Computed values

Calculations on Ca2PdAgP2 (P-6m2) with DFT (PBEsol) (remark: doubtful) yield a c-axis resistivity due to electron-phonon scattering at room temperature of 1276 uOhm cm.
With DFT (r2SCAN), we obtain for ZrVB4 (P6/mmm) (1 + 1 superlattice) a c-axis resistivity due to electron-phonon scattering at room temperature of 11.70 uOhm cm, a dimensionless electron–phonon coupling λ_el-ph of 0.346 and a mean free path l_e of conduction electrons at room temperature of 11.60 nm.
Calculations on ZrVCN (#129) (lattice parameters set to VTiCN values) with DFT (PBEsol) yield a c-axis resistivity due to electron-phonon scattering at room temperature of 69.16 uOhm cm, a dimensionless electron–phonon coupling λ_el-ph of 1.544 and a mean free path l_e of conduction electrons at room temperature of 1.940 nm.
With DFT (r2SCAN), we obtain for MgNiY2 (#123) (remark: doubtful) a c-axis resistivity due to electron-phonon scattering at room temperature of 37.07 uOhm cm.
Calculations on CaScNi2As2 (P-3m1) (on the lattice of CaYNi2As2) with DFT (PBEsol) (remark: doubtful) yield a c-axis resistivity due to electron-phonon scattering at room temperature of 438.7 uOhm cm.
With DFT (r2SCAN), we obtain for Nb2Ta3CN4 (#156) (remark: doubtful) a c-axis resistivity due to electron-phonon scattering at room temperature of 171.0 uOhm cm.
With DFT (r2SCAN), we obtain for ZnIr2Mg3Si2 (#156) (remark: doubtful) a c-axis resistivity due to electron-phonon scattering at room temperature of 323.5 uOhm cm.
Calculations on SnAgZr4C2 (#187) with DFT (PBEsol) (remark: doubtful) yield a c-axis resistivity due to electron-phonon scattering at room temperature of 104.7 uOhm cm and a dimensionless electron–phonon coupling λ_el-ph of 0.563.
Calculations on LuTe (lutetium monotelluride) (#129) with DFT (r2SCAN) yield a c-axis resistivity due to electron-phonon scattering at room temperature of 337.4 uOhm cm.
Calculations on VP (vanadium phosphide) (#194) (wurtzite starting geometry) with DFT (r2SCAN) (remark: doubtful: two programs disagree under PBEsol) yield a c-axis resistivity due to electron-phonon scattering at room temperature of 17.78 uOhm cm and a dimensionless electron–phonon coupling λ_el-ph of 0.387.
With DFT (r2SCAN), we obtain for HfTa2Nb3N6 (P-6m2) (remark: doubtful) a c-axis resistivity due to electron-phonon scattering at room temperature of 66.07 uOhm cm.
With DFT (r2SCAN), we obtain for AgRh2Ru3 (#156) (remark: doubtful) a c-axis resistivity due to electron-phonon scattering at room temperature of 32.85 uOhm cm.
With DFT (PBEsol), we obtain for Al2ZnCuBa2 (#187) (remark: doubtful) a c-axis resistivity due to electron-phonon scattering at room temperature of 129.3 uOhm cm.
With DFT (r2SCAN), we obtain for WPtRu (P4/nmm) a c-axis resistivity due to electron-phonon scattering at room temperature of 41.07 uOhm cm, a dimensionless electron–phonon coupling λ_el-ph of 0.305 and a mean free path l_e of conduction electrons at room temperature of 8.745 nm.
With DFT (r2SCAN), we obtain for CuPdSc2 (#123) a c-axis resistivity due to electron-phonon scattering at room temperature of 18.44 uOhm cm and a mean free path l_e of conduction electrons at room temperature of 5.566 nm.